According to r²SCAN, an oxygen divacancy (V(O)–V(O)) in alpha-quartz silicon(IV) oxide (total magnetic moment 1 μB for q = +3 and 0 μB for q = +2, metastable configuration at q = +2) (remark: one charge is never the lowest (negative U); an unsure charge correction; one vibration describes it poorly; such values missed their lab check) has a Huang–Rhys factor S for relaxation in charge state +3 from the geometry of charge state +2 of 29, an energy of the effective phonon mode at charge +3, 1D configuration coordinate for the +3/+2 transition of 56 meV, a Huang–Rhys factor S for relaxation in charge state +2 from the geometry of charge state +3 of 78, an energy of the effective phonon mode at charge +2, 1D configuration coordinate for the +3/+2 transition of 31 meV and a photoluminescence linewidth at 0 K for recombination of a conduction-band electron with the defect in charge state +3 of 0.51 eV.